{"formula": "(010) monoclinic Ti3V2C5 surface", "sg": "C2/m", "case": "6.3 Å film", "xc": "PBEsol", "DOS within ~0.2 eV of EF [states/eV per atom]": 0.307}
{"formula": "(001) monoclinic Ti2TaW2Mo4 surface", "sg": "C2/m", "case": "6.7 Å film", "xc": "PBEsol", "DOS within ~0.2 eV of EF [states/eV per atom]": 1.117}
{"formula": "(110) tetragonal Pt2AuZn3 surface", "sg": "P4/mmm", "case": "6.0 Å film", "xc": "HSE06", "DOS within ~0.2 eV of EF [states/eV per atom]": 0.271}
{"formula": "(001) orthorhombic CrPdAs surface", "sg": "Pnma", "case": "7.5 Å film", "xc": "PBEsol", "DOS within ~0.2 eV of EF [states/eV per atom]": 0.520, "spin polarization around the Fermi energy [%]": 56.04}
{"formula": "(11-20) trigonal TiNbMo surface", "sg": "P3m1", "case": "11.2 Å film", "xc": "PBEsol", "DOS within ~0.2 eV of EF [states/eV per atom]": 1.201}
{"formula": "tetragonal TiNiGe2", "sg": "P4/nmm", "xc": "LDA", "DOS within ~0.2 eV of EF [states/eV per atom]": 0.754}
{"formula": "CoIn2", "case": "(101) thin film, about 8 Å thick, with Ni for the outermost Co", "xc": "HSE06", "remark": "doubtful: the cells may be in different spin or electronic states, so their differences needn't come from the stated change", "DOS within ~0.2 eV of EF [states/eV per atom]": 0.521}
{"formula": "(110) orthorhombic Hf3TaNi2 surface", "sg": "Fmm2", "case": "8.8 Å film", "xc": "r2SCAN", "DOS within ~0.2 eV of EF [states/eV per atom]": 0.996}
{"formula": "Ti6SnSb2", "sg": "P-62m", "case": "(10-10) surface, 18.6 Å film", "xc": "r2SCAN+SOC", "DOS within ~0.2 eV of EF [states/eV per atom]": 0.862}
{"formula": "(100) tetragonal IrAu2Zn5 surface", "sg": "I4/mmm", "case": "6.0 Å film", "xc": "LDA", "DOS within ~0.2 eV of EF [states/eV per atom]": 0.277}
{"formula": "(010) monoclinic Sc6SiTe5 surface", "sg": "C2/m", "case": "12.2 Å film", "xc": "r2SCAN", "DOS within ~0.2 eV of EF [states/eV per atom]": 0.667}
{"formula": "(110) B19 WIr surface", "case": "10.5 Å film", "xc": "vdW-DF3-opt1", "DOS within ~0.2 eV of EF [states/eV per atom]": 0.829}
{"formula": "MnAg3Se4", "sg": "I-42m", "case": "(100) surface, 5.8 Å film", "xc": "r2SCAN+rVV10", "DOS within ~0.2 eV of EF [states/eV per atom]": 0.365, "spin polarization around the Fermi energy [%]": 90.98, "maximum site-projected spin moment [μB]": 3.159}
{"formula": "(10-10) hexagonal FePt5 surface", "sg": "P-62m", "case": "8.2 Å film", "xc": "HSE03", "DOS within ~0.2 eV of EF [states/eV per atom]": 0.557, "spin polarization around the Fermi energy [%]": -55.31, "maximum site-projected spin moment [μB]": 3.784}
{"formula": "(11-20) rhombohedral Cr2GaC surface", "sg": "R-3m", "case": "8.5 Å film", "xc": "PBEsol", "DOS within ~0.2 eV of EF [states/eV per atom]": 0.891, "spin polarization around the Fermi energy [%]": 25.65}
{"formula": "(100) tetragonal TaFe2Pt surface", "sg": "I-4m2", "case": "3.7 Å film", "xc": "r2SCAN", "DOS within ~0.2 eV of EF [states/eV per atom]": 0.876, "spin polarization around the Fermi energy [%]": -32.00, "maximum site-projected spin moment [μB]": 2.945}
{"formula": "Sc2Ni2In", "case": "(100) thin film, about 7 Å thick (on the ordered crystal's own axes)", "xc": "PBEsol", "DOS within ~0.2 eV of EF [states/eV per atom]": 0.738}
{"formula": "(110) cubic LaYNiCu surface", "sg": "F-43m", "case": "9.8 Å film", "xc": "MS1", "DOS within ~0.2 eV of EF [states/eV per atom]": 0.819}
{"formula": "(10-10) trigonal Mg2Sc3Pd4 surface", "sg": "P-3m1", "case": "7.9 Å film", "xc": "rev-vdW-DF2", "DOS within ~0.2 eV of EF [states/eV per atom]": 0.826}
{"formula": "(100) tetragonal FeCoPt2 surface", "sg": "I4/mmm", "case": "7.5 Å film", "xc": "PBEsol", "DOS within ~0.2 eV of EF [states/eV per atom]": 0.933, "spin polarization around the Fermi energy [%]": -39.52, "maximum site-projected spin moment [μB]": 3.165}
{"formula": "(100) monoclinic Ag2F5 surface", "sg": "C2/c", "case": "13.5 Å film", "xc": "rev-vdW-DF2", "DOS within ~0.2 eV of EF [states/eV per atom]": 0.383}
{"formula": "WRhNi6", "sg": "I4/mmm", "case": "(100) surface, 5.5 Å film", "xc": "r2SCAN", "DOS within ~0.2 eV of EF [states/eV per atom]": 1.196, "spin polarization around the Fermi energy [%]": -39.65, "maximum site-projected spin moment [μB]": 0.688}
{"formula": "(110) cubic LaYRuCu surface", "sg": "F-43m", "case": "12.2 Å film", "xc": "HSEsol+SOC", "DOS within ~0.2 eV of EF [states/eV per atom]": 0.544}
{"formula": "(010) monoclinic Sr2AuCu surface", "sg": "P21/m", "case": "8.9 Å film", "xc": "r2SCAN+SOC", "DOS within ~0.2 eV of EF [states/eV per atom]": 0.460}